* tetragonal Al3PdRh2 (P4/mmm): r2SCAN meta-GGA DOS near EF (about ±0.4 eV) 0.318 states/eV per atom
* Zr8N2O3 (C2/m): r2SCAN meta-GGA DOS near EF (about ±0.4 eV) 0.403 states/eV per atom
* tetragonal Ni4La2MgGe3 (P-4m2), neutral Ge vacancy (V_Ge) (4-fold site), 30 atoms per supercell: DFT (PBEsol) DOS near EF (about ±0.4 eV) 0.759 states/eV per atom
* full-Heusler GaCo2Fe, Nb dopant on a Fe site (Nb_Fe), 1-in-8 replacement: BEEF-vdW (remark: doubtful: the average over energy may be far from the value at the Fermi level itself, and can even change the other way) DOS near EF (about ±0.4 eV) 0.451 states/eV per atom, spin polarization near EF -3.44 %
* Ta3Nb2C5 (Immm): DFT (PBEsol) DOS near EF (about ±0.4 eV) 0.339 states/eV per atom
* ZrTiW2Si8 (C222), neutral Zr-on-W antisite, 24-atom cell: r2SCAN-L DOS near EF (about ±0.4 eV) 0.312 states/eV per atom
* tetragonal NbTi2Si2 (P4/mbm), Zr dopant on a Ti site (Zr_Ti), 1-in-12 replacement: HSE03 DOS near EF (about ±0.4 eV) 0.415 states/eV per atom
* CrB-type MnB: WC DOS near EF (about ±0.4 eV) 0.643 states/eV per atom, spin polarization near EF 24.26 %, maximum site-projected spin moment 1.636 μB
* rhombohedral Ti6CSb (R-3), Pb dopant on a Sb site (Pb_Sb), 1-in-4 replacement: r2SCAN+SOC DOS near EF (about ±0.4 eV) 0.728 states/eV per atom
* monoclinic TiZrSe4 (P2/m): OFR2 DOS near EF (about ±0.4 eV) 0.219 states/eV per atom
* tetragonal Nb5Te4 (I4/m), Zn dopant on a Nb site (Zn_Nb) (12-fold site), 1-in-25 replacement: HISS DOS near EF (about ±0.4 eV) 0.288 states/eV per atom
* In3BiTe4 (I4/mmm), neutral Bi-on-In antisite (site 2 of 2), 32-atom cell: DFT (PBEsol) DOS near EF (about ±0.4 eV) 0.457 states/eV per atom
* hexagonal TiS (P-6m2): HSE06 hybrid DFT DOS near EF (about ±0.4 eV) 0.131 states/eV per atom
* tetragonal Au4MgBa2Si3 (P-4m2): rev-vdW-DF2 DOS near EF (about ±0.4 eV) 0.422 states/eV per atom
* rhombohedral IrFe3Si4 (R3), Ge dopant on a Si site (Ge_Si) (next to 6 Fe, 1 Ir and 6 Si), 1-in-16 replacement: DFT (PBEsol) DOS near EF (about ±0.4 eV) 0.736 states/eV per atom, spin polarization near EF 4.53 %, net μ_spin per cell 4.59 μB, maximum site-projected spin moment 0.486 μB
* InAl5N4P2 (Cm), neutral O interstitial, 36-atom cell: TASK DOS near EF (about ±0.4 eV) 0.073 states/eV per atom
* SrMg2Rh2 (I4/mmm), Ca substituting for Mg, 5.56% Ca: HSE12s DOS near EF (about ±0.4 eV) 0.306 states/eV per atom
* tetragonal Ta2Ge (I4/mcm), Sn dopant on a Ge site (Sn_Ge), 25% Sn substitution: HSE06 hybrid DFT DOS near EF (about ±0.4 eV) 0.467 states/eV per atom
* tetragonal Bi2CaSrBa2 (P-4m2): DFT-LDA DOS near EF (about ±0.4 eV) 1.179 states/eV per atom, mixing enthalpy with respect to P4/nmm BaCaBi and P4/nmm BaSrBi 8.436 meV atom⁻¹
* trigonal MoNb5C3N3 (P3m1), neutral Nb vacancy (V_Nb) (site 1 of 5), 48 atoms per supercell: HSE06 hybrid DFT DOS near EF (about ±0.4 eV) 0.267 states/eV per atom
* Ta2WMoN4 (P3m1), O substituting for N (next to 6 Ta), 1 in 16: SOGGA DOS near EF (about ±0.4 eV) 0.308 states/eV per atom
* cubic Rh2PdSe4 (Fd-3m), Ru dopant on a Rh site (Ru_Rh), 12.5% Ru substitution: r2SCAN meta-GGA DOS near EF (about ±0.4 eV) 0.550 states/eV per atom
* rhombohedral Zn2Au4ScMg (R-3m): DFT (PBEsol) DOS near EF (about ±0.4 eV) 0.344 states/eV per atom
* monoclinic In4PtSr (P2_1/m), neutral O interstitial (O_i), 24 atoms per supercell: HSE06 hybrid DFT DOS near EF (about ±0.4 eV) 0.297 states/eV per atom